Relaxed structures from a DFT study of the reaction Hf-O + H2 → Hf-H + H-O of one molecule with one Hf-O bond in amorphous HfAl2O5

They can include metastable forms, forms that only their symmetry keeps from distorting, and reference structures, such as a clean host or a free molecule. Many lattices were held, and may come from another functional. Learned potentials proposed many of the starting structures, and made any amorphous part.

A cell of the film with the gas or its products, at a minimum along the reaction's path (28 Al, 2 H, 14 Hf and 70 O atoms), relaxed in r2SCAN+rVV10:
114
Lattice="10.4811 0.2632 -0.0373 0.2635 10.5905 -0.1359 -0.0382 -0.1349 10.8374" pbc="T T T"
Hf 4.781 6.871 0.011
O 6.621 5.898 0.077
Hf 4.419 10.184 0.083
O 3.792 1.806 0.345
O 8.008 1.873 0.447
O 8.711 7.173 0.391
O 5.854 8.618 0.377
O 8.735 10.045 0.68
O 5.508 3.484 0.821
O 3.344 8.4 0.757
O 2.481 3.88 0.852
Al 9.666 8.549 0.925
Al 1.699 5.494 1.134
O 5.88 0.292 1.347
Hf 1.922 1.948 1.395
O 10.264 2.489 1.468
Al 7.666 6.309 1.486
O 10.595 5.455 1.576
O 7.991 4.571 1.753
Al 9.718 4.089 1.944
O 4.5 6.291 1.973
Al 6.356 9.173 2.044
O 3.259 0.432 2.057
Hf 5.112 1.91 2.221
Hf 8.418 0.878 2.327
Al 3.442 7.782 2.433
O 7.192 7.618 2.526
O 2.116 6.479 2.617
O 9.875 8.401 2.753
O 6.987 2.314 3.045
O 4.826 8.882 2.975
O 7.596 10.027 3.11
O 10.055 0.475 3.263
O 3.97 3.391 3.297
Al 4.675 5.089 3.263
O 2.39 8.941 3.289
O 1.651 1.888 3.414
Al 3.754 10.235 3.503
O 9.364 3.635 3.588
Al 7.603 3.88 3.674
O 6.324 5.122 3.816
Al 8.266 8.309 3.769
Al 0.807 8.418 3.846
O 4.965 0.77 4.011
Al 1.846 5.791 4.23
Al 2.582 2.976 4.44
O 1.259 4.184 4.435
Al 0.805 0.644 4.518
O 3.604 5.594 4.623
O 8.552 6.75 4.66
O 0.83 6.979 5.027
O 2.656 0.427 5.059
Al 10.085 3.78 5.184
O 0.79 9.545 5.193
O 7.676 9.159 5.258
Hf 6.334 0.366 5.458
O 7.993 4.21 5.468
Al 7.028 5.833 5.544
H 9.831 10.269 5.569
H 9.116 10.541 5.632
O 0.097 1.826 5.665
O 7.802 1.656 5.817
O 5.928 7.216 5.932
Al 9.71 6.655 6.031
O 3.093 3.283 6.156
Al 4.055 4.796 6.172
O 5.748 4.607 6.379
Al 3.594 10.377 6.397
O 10.317 5.036 6.464
O 5.273 9.747 6.485
O 2.937 8.763 6.591
O 5.49 1.739 6.81
Al 1.155 8.639 6.796
O 9.905 8.199 6.972
Hf 6.992 3.19 7.095
O 8.097 6.487 7.078
Hf 7.575 8.51 7.127
Hf 9.468 1.142 7.247
O 3.521 6.002 7.268
Hf 4.583 7.743 7.277
O 8.964 3.027 7.619
O 7.859 10.504 7.574
O 0.803 10.153 7.707
Al 2.528 2.814 7.829
O 3.075 0.891 7.863
O 0.896 2.127 8.222
Hf 10.296 4.33 8.438
O 1.458 7.553 8.385
Al 4.945 1.416 8.481
O 1.825 4.392 8.508
O 6.234 7.646 8.532
O 7.261 4.607 8.774
O 3.961 2.84 8.901
Al 2.747 5.872 8.907
Al 10.241 7.95 8.894
Al 1.567 0.495 8.958
O 9.806 6.206 9.015
O 6.594 2.143 9.118
O 8.521 8.574 9.09
O 3.782 7.53 9.229
O 9.213 0.917 9.307
Hf 7.773 6.516 9.316
O 5.595 10.562 9.333
O 2.743 9.837 9.726
Hf 7.471 0.077 9.854
O 4.165 5.071 9.897
Al 2.151 8.142 10.101
O 9.351 3.666 10.194
O 1.01 1.157 10.545
Hf 7.179 3.561 10.534
Al 9.766 1.977 10.609
Al 3.944 3.436 10.596
O 2.08 6.301 10.577
O 0.393 8.332 10.566

A cell of the film after the reaction (28 Al, 2 H, 14 Hf and 70 O atoms), relaxed in r2SCAN+rVV10:
114
Lattice="10.4811 0.2632 -0.0373 0.2635 10.5905 -0.1359 -0.0382 -0.1349 10.8374" pbc="T T T"
O 6.567 5.906 0.009
Hf 4.699 6.849 0.014
Hf 4.378 10.175 0.192
O 3.762 1.812 0.407
O 7.93 1.794 0.388
O 8.673 7.167 0.382
O 5.843 8.6 0.388
O 8.769 10.028 0.715
O 5.511 3.461 0.777
O 2.514 3.876 0.84
O 3.301 8.416 0.804
Al 9.659 8.498 0.96
Al 1.736 5.48 1.146
O 5.859 0.279 1.389
Hf 1.899 1.973 1.365
O 0.131 5.08 1.414
Al 7.594 6.304 1.433
O 10.131 2.286 1.457
O 7.941 4.557 1.649
Al 9.664 4.017 1.723
O 4.484 6.335 2
O 3.156 0.457 2.107
Al 6.354 9.162 2.059
Hf 5.118 1.937 2.237
Hf 8.486 0.849 2.3
O 7.171 7.596 2.532
Al 3.374 7.812 2.472
O 2.074 6.503 2.594
O 9.85 8.387 2.794
O 4.794 8.912 2.948
O 7.051 2.284 3.004
O 7.613 10.032 3.137
O 10.254 0.292 3.24
O 4.005 3.462 3.273
Al 4.687 5.151 3.275
O 1.632 2.127 3.377
O 9.393 3.716 3.438
O 2.358 8.954 3.435
Al 3.759 10.259 3.522
Al 7.632 3.885 3.582
O 6.349 5.098 3.782
Al 8.269 8.229 3.774
Al 0.631 8.881 3.888
O 4.973 0.789 3.989
Al 1.808 6.042 4.27
Al 2.555 3.268 4.372
O 1.191 4.429 4.424
Al 0.865 0.851 4.452
O 3.563 5.623 4.604
O 8.588 6.657 4.627
O 2.587 0.492 4.995
Al 10.04 3.942 5.061
O 0.849 7.268 5.123
O 7.733 9.077 5.268
Hf 6.327 0.265 5.433
O 8.048 4.119 5.402
O 0.087 2.014 5.51
Al 7.008 5.789 5.54
O 0.579 9.873 5.451
O 5.717 7.019 5.784
O 7.929 1.42 5.899
O 3.093 3.385 6.103
Al 9.647 6.608 6.067
Al 4.131 4.884 6.154
O 5.106 9.694 6.155
Al 3.488 10.346 6.295
O 5.802 4.512 6.362
O 10.295 5.03 6.49
O 2.847 8.765 6.634
O 5.508 1.731 6.717
Al 1.11 8.508 6.745
H 9.189 10.063 6.926
Hf 9.689 1.145 6.979
O 8.034 6.495 7.02
Hf 7.054 3.091 7.068
O 9.987 8.019 7.102
Hf 4.658 7.795 7.204
Hf 7.915 8.677 7.195
O 3.549 6.037 7.274
O 9.007 2.928 7.629
Al 2.557 2.854 7.747
O 3.117 0.812 7.801
O 7.123 10.381 7.752
O 0.966 2.027 8.039
O 0.794 9.99 8.014
Al 4.968 1.351 8.399
Hf 10.281 4.266 8.438
O 6.317 7.734 8.414
O 1.807 4.361 8.519
O 1.505 7.407 8.475
H 10.469 10.342 8.613
O 7.312 4.58 8.728
O 3.927 2.75 8.882
Al 2.746 5.882 8.873
Al 1.714 0.54 8.978
O 9.746 6.1 9.05
Al 10.301 7.783 9.013
O 6.574 2.143 9.057
O 9.139 0.753 9.191
Hf 7.703 6.515 9.249
O 3.844 7.591 9.225
O 8.642 8.59 9.158
O 5.174 0.062 9.614
Hf 7.571 10.607 9.737
O 4.2 5.036 9.826
O 2.716 9.862 9.82
Al 2.194 8.133 10.123
O 9.342 3.562 10.227
O 0.982 1.265 10.451
Al 9.679 1.83 10.529
Hf 7.15 3.542 10.479
Al 3.947 3.412 10.558
O 2.244 6.284 10.624
O 0.437 8.229 10.644

A cell of the film with the gas or its products, at a minimum along the reaction's path (28 Al, 2 H, 14 Hf and 70 O atoms), relaxed in r2SCAN+rVV10:
114
Lattice="10.7023 0.4296 -0.0878 0.433 10.5513 0.0569 -0.091 0.0595 11.0292" pbc="T T T"
O 6.899 6.796 0.029
O 4.64 10.472 0.138
O 1.98 4.645 0.337
Al 9.373 4.639 0.317
O 0.233 1.097 0.531
Al 3.593 5.729 0.475
O 9.93 6.276 0.68
O 5.568 2.119 0.793
O 7.744 4.154 0.771
O 4.342 7.447 0.81
O 9.777 9.525 1.169
Al 3.988 1.253 1.258
O 2.585 2.293 1.329
Al 6.008 7.67 1.277
O 6.805 9.29 1.32
O 10.741 3.95 1.498
O 1.164 7.023 1.696
O 2.836 9.705 1.759
Al 7.156 3.026 2.069
Al 10.514 2.212 2.151
O 3.623 5.073 2.196
Al 8.361 9.162 2.161
Hf 0.969 8.999 2.255
O 8.771 2.215 2.449
Hf 1.94 3.897 2.421
O 8.37 7.417 2.449
Hf 10.311 6.649 2.71
O 4.103 0.726 2.91
O 5.878 6.901 2.881
O 6.604 4.521 3.015
Al 7.482 6.102 3.249
O 0.105 0.192 3.267
O 6.558 1.879 3.351
Al 4.908 4.938 3.364
Al 3.526 9.806 3.431
O 1.063 2.43 3.573
O 8.427 10.085 3.606
O 9.076 5.341 3.736
O 1.134 5.227 3.83
O 10.459 8.377 3.76
O 2.271 8.466 3.796
Al 8.159 1.36 3.974
Al 5.005 1.68 4.084
O 4.428 3.377 4.238
O 4.773 8.938 4.291
Al 1.006 1.012 4.59
Al 5.528 7.412 4.668
O 4.572 5.914 4.844
Al 9.569 9.507 4.924
O 7.224 6.623 4.976
O 2.916 10.676 4.968
O 8.495 2.822 5.098
O 8.949 0.582 5.416
Al 1.825 8.146 5.416
O 5.16 0.674 5.51
Hf 8.546 4.677 5.605
Al 1.23 5.003 5.559
Al 4.541 9.733 5.933
O 2.461 3.829 6.019
O 0.472 9.045 6.142
O 0.378 1.415 6.248
Hf 4.495 4.356 6.222
O 10.651 4.527 6.25
O 1.354 6.631 6.289
O 8.779 8.63 6.27
O 5.811 8.254 6.364
O 6.657 4.567 6.519
Al 7.541 7.398 6.541
O 3.06 8.683 6.642
Al 9.019 1.77 6.697
Al 1.492 2.698 6.983
O 9.059 6.286 7.015
Al 5.641 1.083 7.192
O 5.087 2.767 7.247
O 2.548 1.325 7.446
O 7.323 1.507 7.364
O 8.751 3.442 7.54
Hf 10.323 7.965 7.481
O 3.776 5.546 7.616
Hf 1.577 10.306 7.609
O 5.018 10.234 7.713
Al 6.903 3.257 7.763
Hf 2.815 7.103 8.212
O 7.045 7.356 8.2
O 10.081 0.743 8.348
Al 5.76 8.637 8.263
Hf 9.989 4.802 8.388
O 1.198 8.423 8.501
O 1.072 3.259 8.577
O 0.506 6.01 8.805
H 5.987 5.956 8.754
Al 3.54 0.976 8.912
H 5.376 5.709 9.111
O 4.275 8.142 9.088
O 5.322 1.327 9.243
O 6.497 3.645 9.419
O 2.637 10.405 9.417
O 9.515 8.303 9.482
O 6.865 9.22 9.607
O 8.43 5.627 9.689
Al 7.883 7.495 9.744
O 3.282 2.487 9.911
O 10.07 3.768 10.119
Al 4.998 3.036 10.21
O 2.509 6.875 10.287
Hf 10.23 10.826 10.431
Al 6.707 5.101 10.476
Hf 1.345 2.889 10.627
O 8.025 0.957 10.683
Hf 0.475 6.995 10.693
Hf 6.652 10.772 10.775
O 4.856 4.772 10.874
Hf 3.176 8.997 10.884
O 1.072 8.975 11.054

A cell of the film after the reaction (28 Al, 2 H, 14 Hf and 70 O atoms), relaxed in r2SCAN+rVV10:
114
Lattice="10.7023 0.4296 -0.0878 0.433 10.5513 0.0569 -0.091 0.0595 11.0292" pbc="T T T"
O 4.652 10.505 0.049
Al 9.412 4.64 0.328
O 1.983 4.644 0.378
O 0.268 1.127 0.532
Al 3.6 5.706 0.456
O 5.629 2.166 0.75
O 7.78 4.129 0.744
O 9.952 6.279 0.691
O 4.416 7.469 0.748
Al 4.051 1.299 1.199
O 9.771 9.593 1.187
Al 6.07 7.684 1.26
O 6.848 9.305 1.267
O 2.612 2.289 1.36
O 10.757 3.963 1.517
O 1.161 7.062 1.71
O 2.836 9.696 1.764
Al 7.158 2.998 2.038
Al 10.517 2.237 2.163
O 3.657 5.076 2.156
Al 8.373 9.174 2.175
Hf 0.944 9.025 2.297
O 8.77 2.185 2.417
Hf 1.972 3.897 2.436
O 8.396 7.417 2.413
Hf 10.337 6.649 2.716
O 4.207 0.693 2.823
O 6.618 4.528 2.95
O 5.939 6.959 2.855
Al 7.502 6.104 3.232
O 0.113 0.231 3.267
Al 4.927 4.889 3.319
O 6.583 1.901 3.385
Al 3.556 9.84 3.418
O 1.044 2.478 3.601
O 8.405 10.066 3.645
O 9.097 5.321 3.692
O 1.185 5.246 3.848
O 10.435 8.38 3.756
O 2.252 8.52 3.837
Al 8.19 1.347 3.982
Al 5.006 1.666 4.068
O 4.403 3.365 4.191
O 4.772 8.939 4.288
Al 1.029 1.04 4.588
Al 5.569 7.424 4.639
O 4.622 5.909 4.736
O 2.562 0.254 4.804
O 7.268 6.621 4.956
Al 9.552 9.466 4.968
O 8.609 2.792 5.072
O 9.01 0.556 5.424
O 5.161 0.693 5.525
Al 1.906 8.131 5.472
Hf 8.642 4.643 5.563
Al 1.296 4.969 5.567
Al 4.564 9.761 5.923
O 2.549 3.875 6.151
Hf 4.6 4.433 6.197
O 10.691 4.533 6.236
O 0.479 8.956 6.166
O 0.48 1.38 6.278
O 1.491 6.575 6.343
O 5.889 8.285 6.322
O 8.77 8.604 6.334
O 6.75 4.519 6.41
Al 7.558 7.315 6.562
O 3.075 8.862 6.607
Al 9.076 1.706 6.742
Al 1.627 2.625 7.031
O 9.093 6.262 7.033
Al 5.633 1.101 7.213
O 5.124 2.81 7.23
O 7.337 1.498 7.335
O 4.248 5.956 7.35
O 2.654 1.257 7.503
O 8.796 3.4 7.537
Hf 10.354 7.958 7.509
Hf 1.67 10.22 7.619
Al 6.942 3.259 7.699
O 5.067 10.189 7.752
O 6.937 7.163 8.204
Al 5.797 8.574 8.157
O 10.095 0.677 8.33
Hf 2.708 6.65 8.293
Hf 10.018 4.755 8.383
O 1.296 8.32 8.507
O 1.049 3.143 8.581
O 0.533 5.976 8.828
Al 3.595 0.895 9.016
H 2.788 4.956 8.973
O 4.364 7.992 9.143
O 5.376 1.364 9.21
O 6.492 3.761 9.318
O 2.658 10.333 9.438
O 9.514 8.269 9.454
O 6.904 9.173 9.516
O 8.483 5.613 9.699
Al 7.887 7.445 9.672
H 4.78 7.379 9.788
O 3.321 2.443 9.967
Al 5.028 3.084 10.14
O 10.103 3.766 10.136
O 2.506 6.928 10.4
Hf 10.254 10.876 10.428
Al 6.773 5.092 10.48
O 8.027 0.983 10.613
Hf 1.377 2.901 10.639
Hf 0.467 7.013 10.709
Hf 6.695 10.733 10.695
O 4.905 4.84 10.801
Hf 3.118 9.002 10.945
O 6.806 6.854 10.999
O 1.032 9 11.063

A cell of the film with the gas or its products, at a minimum along the reaction's path (28 Al, 2 H, 14 Hf and 70 O atoms), relaxed in r2SCAN+rVV10:
114
Lattice="10.7023 0.4296 -0.0878 0.433 10.5513 0.0569 -0.091 0.0595 11.0292" pbc="T T T"
O 1.121 8.847 0.049
O 6.932 6.763 0.053
Al 9.379 4.604 0.317
O 1.995 4.604 0.388
Al 3.632 5.71 0.494
O 0.228 1.05 0.579
O 5.663 2.148 0.757
O 7.753 4.102 0.786
O 9.977 6.223 0.76
O 4.376 7.431 0.831
Al 4.031 1.293 1.118
O 9.782 9.619 1.245
Al 6.042 7.68 1.269
O 6.864 9.285 1.273
O 10.77 3.882 1.419
O 2.571 2.217 1.51
O 2.874 9.635 1.711
O 1.181 7.066 1.768
Al 7.074 2.961 2.09
Al 10.419 2.239 2.198
O 3.647 5.062 2.195
Al 8.367 9.189 2.214
Hf 0.988 9.07 2.306
O 8.68 2.159 2.476
Hf 1.95 3.879 2.462
O 8.447 7.444 2.501
O 4.494 0.478 2.582
Hf 10.355 6.678 2.777
O 5.982 6.987 2.883
O 6.588 4.525 2.991
Al 7.522 6.088 3.243
O 0.13 0.275 3.267
Al 3.677 9.874 3.32
Al 4.89 4.809 3.376
O 6.465 1.901 3.48
O 0.796 2.639 3.636
O 9.113 5.296 3.713
O 8.407 10.052 3.704
O 1.197 5.27 3.872
O 10.539 8.398 3.86
O 2.271 8.775 3.933
Al 8.077 1.341 4.051
Al 4.79 1.517 4.05
O 2.791 0.787 4.22
O 4.311 3.308 4.196
O 4.759 8.895 4.347
Al 1.124 1.167 4.474
Al 5.591 7.365 4.634
O 4.625 5.872 4.8
O 7.292 6.573 4.987
Al 9.574 9.482 5.018
O 8.473 2.774 5.154
Al 1.819 8.076 5.437
O 9.003 0.569 5.481
O 5.12 0.578 5.562
Hf 8.591 4.63 5.592
Al 1.226 4.927 5.585
Al 4.753 9.513 6.044
H 3.091 10.427 5.96
O 2.498 3.832 6.106
O 0.714 1.327 6.219
Hf 4.542 4.357 6.215
O 0.509 8.998 6.239
O 10.647 4.469 6.278
O 1.335 6.558 6.322
O 5.902 8.136 6.387
O 8.786 8.561 6.358
H 2.919 0.335 6.479
O 6.693 4.551 6.48
Al 7.556 7.263 6.623
O 3.156 8.428 6.622
Al 8.928 1.686 6.812
Al 1.66 2.636 7.093
O 9.072 6.221 7.081
O 5.105 2.765 7.209
Al 5.56 1.054 7.251
O 7.261 1.464 7.408
Hf 10.365 7.902 7.521
O 8.748 3.384 7.577
O 2.719 1.356 7.71
Al 6.888 3.25 7.726
O 3.939 5.514 7.684
Hf 1.575 10.282 7.698
O 5.103 10.092 7.796
Hf 2.834 6.995 8.217
O 10.06 0.762 8.308
O 6.946 7.121 8.287
Hf 10.021 4.729 8.402
Al 5.777 8.494 8.355
O 1.247 8.382 8.54
O 1.13 3.221 8.653
O 0.557 5.947 8.839
O 4.242 8.094 9.133
Al 3.567 0.86 9.222
O 5.345 1.368 9.234
O 6.475 3.763 9.343
O 9.542 8.226 9.504
O 2.498 10.408 9.538
O 6.944 9.137 9.598
Al 7.912 7.417 9.748
O 8.508 5.589 9.759
O 10.048 3.676 10.119
O 3.332 2.402 10.202
Al 5.046 3.072 10.192
O 2.515 6.823 10.341
Al 6.748 5.083 10.526
Hf 10.268 10.801 10.457
O 8.051 0.944 10.594
Hf 1.302 2.84 10.73
Hf 0.489 6.922 10.746
Hf 6.711 10.73 10.726
O 4.894 4.809 10.839
Hf 3.131 8.898 10.881
O 4.54 10.527 10.964

A cell of the film with the gas or its products, at a minimum along the reaction's path (28 Al, 2 H, 14 Hf and 70 O atoms), relaxed in r2SCAN+rVV10:
114
Lattice="10.7023 0.4296 -0.0878 0.433 10.5513 0.0569 -0.091 0.0595 11.0292" pbc="T T T"
O 6.927 6.744 0.074
O 1.173 8.803 0.074
O 4.654 10.476 0.09
Al 9.388 4.565 0.305
O 0.236 1.03 0.439
O 1.976 4.579 0.37
Al 3.614 5.659 0.534
O 7.759 4.06 0.748
O 9.928 6.19 0.743
O 5.599 2.08 0.844
O 4.368 7.4 0.87
O 9.758 9.484 1.2
Al 3.995 1.17 1.338
Al 6.042 7.651 1.316
O 2.583 2.207 1.375
O 6.821 9.292 1.397
O 10.744 3.835 1.465
O 1.163 6.908 1.723
O 2.879 9.658 1.794
Al 10.478 2.1 2.073
Al 7.098 2.972 2.053
O 3.6 4.955 2.241
Hf 0.991 8.903 2.254
Al 8.385 9.148 2.27
O 8.729 2.157 2.417
Hf 1.867 3.775 2.474
O 8.373 7.389 2.487
Hf 10.309 6.606 2.759
O 5.907 6.937 2.937
O 4.039 0.684 3.036
O 6.572 4.512 2.958
O 0.055 0.098 3.077
Al 7.478 6.067 3.275
O 6.534 1.835 3.391
Al 4.888 4.87 3.412
Al 3.44 9.742 3.533
O 0.898 2.311 3.619
O 9.061 5.257 3.71
O 2.298 8.256 3.75
O 10.422 8.366 3.769
O 8.376 10.066 3.763
O 1.129 5.148 3.872
Al 8.17 1.365 3.961
Al 5.004 1.635 4.189
O 4.524 3.364 4.349
O 4.71 8.905 4.432
Al 0.565 0.872 4.661
Al 5.571 7.384 4.696
O 4.618 5.891 4.875
H 2.958 2.206 5.006
O 7.29 6.606 5.014
Al 9.611 9.474 4.989
O 2.423 10.357 5.024
O 8.453 2.763 5.143
O 9.449 0.683 5.197
H 2.92 1.494 5.223
Al 1.954 8.284 5.442
O 5.142 0.585 5.604
Hf 8.628 4.641 5.605
Al 1.305 5.042 5.615
Al 4.741 9.568 6.114
O 2.552 3.934 6.181
O 10.657 4.609 6.233
O 0.484 8.948 6.226
Hf 4.635 4.402 6.315
O 1.51 6.668 6.328
O 0.468 1.492 6.423
O 5.888 8.163 6.428
O 8.772 8.678 6.376
O 6.76 4.571 6.544
Al 7.58 7.33 6.637
Al 9.176 1.712 6.767
O 3.16 8.691 6.764
Al 1.733 2.633 7.061
O 9.096 6.301 7.073
O 5.207 2.729 7.22
Al 5.704 1.031 7.28
O 7.423 1.42 7.308
O 2.739 1.236 7.525
Hf 10.395 7.959 7.522
O 8.83 3.393 7.561
Hf 1.693 10.273 7.623
Al 6.992 3.217 7.742
O 4.036 5.593 7.761
O 5.18 10.124 7.845
O 10.078 0.649 8.293
Hf 2.845 7.023 8.265
O 6.985 7.165 8.304
Hf 10.068 4.773 8.377
Al 5.801 8.506 8.415
O 1.161 3.233 8.589
O 1.265 8.414 8.558
O 0.608 5.975 8.801
Al 3.62 0.876 9.095
O 4.266 8.128 9.191
O 5.42 1.327 9.274
O 6.486 3.72 9.355
O 9.568 8.235 9.523
O 2.605 10.402 9.499
O 8.503 5.578 9.734
O 6.948 9.122 9.695
Al 7.937 7.407 9.785
O 3.342 2.459 9.961
O 10.125 3.736 10.097
Al 5.042 3.034 10.223
O 2.54 6.802 10.347
Hf 10.261 10.705 10.388
Al 6.745 5.069 10.517
O 8.074 0.908 10.62
Hf 1.373 2.816 10.638
Hf 0.506 6.867 10.746
Hf 6.721 10.72 10.813
O 4.907 4.77 10.885
Hf 3.179 8.919 10.924

A cell of the film after the reaction (28 Al, 2 H, 14 Hf and 70 O atoms), relaxed in r2SCAN+rVV10:
114
Lattice="10.7023 0.4296 -0.0878 0.433 10.5513 0.0569 -0.091 0.0595 11.0292" pbc="T T T"
O 6.921 6.772 0.043
O 2.019 4.572 0.396
Al 9.383 4.594 0.352
Al 3.63 5.715 0.512
O 0.239 1.053 0.585
O 9.981 6.223 0.739
O 5.648 2.134 0.757
O 7.746 4.105 0.805
O 4.371 7.452 0.829
Al 4.056 1.24 1.141
O 9.784 9.604 1.206
Al 6.04 7.676 1.283
O 6.868 9.28 1.257
O 2.609 2.197 1.466
O 10.774 3.886 1.459
O 1.172 7.082 1.738
O 2.881 9.646 1.697
Al 7.074 2.966 2.12
Al 10.43 2.236 2.221
O 3.649 5.076 2.217
Al 8.377 9.177 2.194
Hf 0.989 9.073 2.282
O 8.682 2.159 2.486
Hf 1.98 3.847 2.466
O 8.422 7.426 2.473
O 4.509 0.442 2.604
Hf 10.348 6.673 2.748
O 5.955 6.987 2.907
O 6.596 4.529 3.027
O 0.134 0.261 3.277
Al 7.507 6.107 3.278
Al 3.664 9.861 3.332
Al 4.892 4.823 3.401
O 6.462 1.897 3.512
O 0.845 2.599 3.649
O 8.403 10.049 3.678
O 1.19 5.261 3.827
O 9.108 5.332 3.762
O 10.504 8.404 3.794
O 2.253 8.752 3.913
Al 8.083 1.33 4.057
Al 4.773 1.499 4.069
O 4.301 3.3 4.187
O 2.823 0.788 4.26
O 4.719 8.89 4.372
Al 1.141 1.114 4.504
Al 5.563 7.387 4.678
O 4.629 5.86 4.848
O 7.256 6.598 5.017
Al 9.582 9.467 4.983
O 8.527 2.767 5.154
Al 1.885 8.052 5.445
O 8.987 0.539 5.475
Al 1.214 4.938 5.533
O 5.048 0.567 5.605
Hf 8.568 4.621 5.618
O 2.478 3.835 6.058
Al 4.564 9.527 6.074
O 0.605 1.343 6.222
Hf 4.526 4.323 6.235
O 0.539 8.968 6.212
H 2.894 10.227 6.207
O 10.697 4.431 6.306
O 1.273 6.537 6.287
O 8.818 8.548 6.338
O 5.919 8.252 6.423
O 6.688 4.515 6.474
Al 7.554 7.304 6.629
O 3.276 8.112 6.579
H 3.225 1.268 6.722
Al 8.993 1.673 6.802
Al 1.441 2.754 7.003
O 9.075 6.204 7.078
Al 5.632 1.007 7.246
O 5.132 2.712 7.183
O 7.311 1.445 7.399
O 2.749 1.489 7.547
Hf 10.389 7.88 7.491
O 8.757 3.387 7.58
Hf 1.572 10.254 7.643
Al 6.898 3.223 7.734
O 3.915 5.373 7.774
O 4.996 10.151 7.86
Hf 2.843 6.91 8.228
O 10.038 0.764 8.286
O 6.928 7.11 8.278
Al 5.755 8.504 8.328
Hf 9.993 4.734 8.445
O 1.283 8.36 8.506
O 1.079 3.146 8.652
O 0.582 5.925 8.836
O 4.237 8.066 9.127
Al 3.634 0.847 9.157
O 5.4 1.376 9.232
O 6.465 3.772 9.339
O 2.539 10.46 9.438
O 9.541 8.204 9.473
O 6.942 9.157 9.552
Al 7.9 7.417 9.731
O 8.496 5.581 9.763
O 3.329 2.415 10.079
Al 5.036 3.077 10.191
O 10.054 3.681 10.155
O 2.508 6.822 10.364
Hf 10.271 10.832 10.435
Al 6.743 5.084 10.535
O 8.057 0.968 10.599
Hf 1.33 2.823 10.719
Hf 0.483 6.948 10.729
Hf 6.73 10.73 10.722
Hf 3.141 8.908 10.846
O 4.897 4.808 10.866
O 4.548 10.532 10.94
O 1.044 8.94 11.032
